Computed values

Ag2CdGeTe4 [No. 82] by r2SCAN → formation energy -0.21 eV per atom